Calculated properties

crystal & space group & functional & remark & enthalpy of formation [eV/atom] \\
\hline
WSTe & P2/m & DFT (PBEsol) & doubtful: it includes the strain energy of another functional's geometry & -0.27 \\
AlB$_3$Sb$_4$ & R3m & DFT (r2SCAN) & - & 0.33 \\
Ag$_2$InCl$_5$ & Cmcm & DFT (r2SCAN) & doubtful: it includes the strain energy of another functional's geometry & -0.95 \\
W3TaSi8 & Cmmm & MACE-MPA-0 (machine-learned potential) & - & -0.37 \\
TiNi$_4$Al$_5$ & P4/mmm & DFT (r2SCAN) & - & -0.65 \\
AgBSe$_2$ & I$\bar{4}$2d & RPA@r2SCAN & doubtful: it includes the strain energy of another functional's geometry & -0.16 \\
Ti$_5$Mo$_4$Al & P4/mmm & DFT (LDA) & - & -0.18 \\
Cd$_3$Hg$_3$Se$_5$Te & P3m1 & PBEsol+D3 & doubtful: it includes the strain energy of another functional's geometry & -0.32 \\
Mn$_2$Co$_4$SiGe & P4/mmm & r2SCAN-L & doubtful: it includes the strain energy of another functional's geometry & -0.36 \\
BaPtGe$_2$ & R$\bar{3}$m & rSCAN & doubtful: it includes the strain energy of another functional's geometry & -0.74 \\
NbAu & P4/mmm & LAK & - & -0.05 \\
NiSn4 & P3121 & hybrid DFT (HSE06) & - & -0.02 \\
IrCo$_5$Ni$_4$ & P3m1 & MACE-MPA-0 (machine-learned potential) & - & 0.05 \\
CoCuAl$_6$ & P$\bar{6}$m2 & DFT (LDA) & doubtful: it includes the strain energy of another functional's geometry & -0.18 \\
MnCrIr$_2$ & P2/m & DFT (r2SCAN) & doubtful: it includes the strain energy of another functional's geometry & -0.04 \\
CoRu$_2$PdGe$_4$ & Pm & rMS-RPBEl & doubtful: it includes the strain energy of another functional's geometry & -0.37 \\